Computed values

When RbNaNi2Rh2AlSi3 (P4mm) is calculated with r2SCAN+rVV10, the volume is 18.1 Å³/atom. When sodalite-type Sr$_{4}$Al$_{6}$O$_{12}$Se is calculated with HSE06, the calculated band gap is 4.13 eV. We ran r²SCAN on Ce2 O10 Rb2 Ti3(0 1 0) (Cmce, no. 64) and found that its surface energy is 0.15 J/m2. When barium nickel tantalate(0001) (P$\bar{3}$m1, no. 164) is calculated with r2SCAN+U, the surface energy is 1.11 J/m2.